Computed values

Within DD-r2SCAN, Si-site Y (Y_Si) in β-silicon nitride (total spin moment of 1 μB in the 0 charge state and 0 μB in the -1 charge state) (remark: such values missed their lab check) is found to have an energy released on relaxing charge state 0 from the equilibrium geometry of charge state -1 to its own of 0.79 eV, a mean number of phonons emitted (Huang–Rhys factor) on relaxing in charge state 0 from the charge -1 geometry of 11, an effective vibrational energy ħΩ of the charge 0 state along the 0/-1 configuration coordinate of 63 meV, an energy released on relaxing charge state -1 from the equilibrium geometry of charge state 0 to its own of 0.93 eV, a mean number of phonons emitted (Huang–Rhys factor) on relaxing in charge state -1 from the charge 0 geometry of 12 and an effective vibrational energy ħΩ of the charge -1 state along the 0/-1 configuration coordinate of 71 meV.
A H–N defect pair (H_i–N_i) in m-hafnium oxide (total spin moment of 0 μB in the 0 charge state and 1 μB in the -1 charge state) was studied in DD-r2SCAN (remark: a lower electronic state was found; one charge is never the lowest (negative U); from an extrapolated curve; such values missed their lab check), where its energy released on relaxing charge state -1 from the equilibrium geometry of charge state 0 to its own equals 3.72 eV and its mean number of phonons emitted (Huang–Rhys factor) on relaxing in charge state -1 from the charge 0 geometry equals 94.